Calculated properties

formula & space group & case & method & result \\
\hline
SrCaTi2N4 & P4mm & - & PBEsol & theoretical band-gap energy 0.71 eV \\
rhombohedral Zn$_{2}$CdMg$_{2}$Se$_{5}$ & R3m & (0001) biaxial strain, ε = +0.5% & PBEsol+D3(BJ) & strain energy per atom 0.351 meV per atom; mean in-plane stress (negative in compression) 0.452 GPa \\
rhombohedral Zr$_{2}$NaPTe$_{2}$ & R$\bar{3}$m & - & MACE-MPA-0 (machine-learned potential) & G$_{Hill}$ 29.53 GPa; Young's modulus (Voigt–Reuss–Hill average) 74.99 GPa; elastic stiffness coefficient c$_{11}$ 102.0 GPa; elastic stiffness coefficient c$_{12}$ 35.36 GPa; elastic stiffness coefficient c$_{13}$ 33.30 GPa; elastic stiffness coefficient c$_{33}$ 83.15 GPa \\
tetragonal NbGeP & P4/nmm & - & PET-MAD-S 1.6 (machine-learned potential) & lowest optical-branch frequency at the BZ center (negative for an imaginary mode) 118.6 cm-1 \\
In2GaAlO6 & No. 187 & +0.8% biaxial strain in the (0001) plane & r2SCAN & mean atomic volume 11.3 Å³ per atom \\
monoclinic InAgCu$_{4}$ & C2/m & using the Au$_{4}$AgIn cell parameters & HISS+SOC & N(E) within ~0.2 eV of E$_{F}$ 0.250 states/eV per atom \\
monoclinic SnTiSSe$_{3}$ & Cm & - & rVV10 & mean atomic volume 24.3 Å³ per atom \\
trigonal HgCd$_{5}$STe$_{5}$ & P3m1 & - & PBEsol & G$_{Hill}$ 13.41 GPa; Young's modulus (Voigt–Reuss–Hill average) 36.44 GPa; elastic stiffness coefficient c$_{11}$ 61.29 GPa; elastic stiffness coefficient c$_{12}$ 35.99 GPa; elastic stiffness coefficient c$_{13}$ 30.00 GPa; elastic stiffness coefficient c$_{33}$ 71.72 GPa \\